Computed values

Within LDA, cobalt(II) telluride (P6_3/mmc) (remark: doubtful) is found to have a mean density of states in a window of roughly ±0.2 eV centred on EF of 0.755 states/eV per atom. Within PBEsol, InAlP2 (indium aluminum phosphide) (P-4m2) (ε_[110] = -1.6%, uniaxial) is found to have an isotropic shear modulus μ (Hill approximation) of 38.05 GPa, a Hill-averaged Young's modulus of 98.14 GPa, an E_strained − E_unstrained of 1.243 meV per atom, a longitudinal stress in uniaxial tension (+) or compression (−) of -1.069 GPa and a ν (Hill average) of 0.290.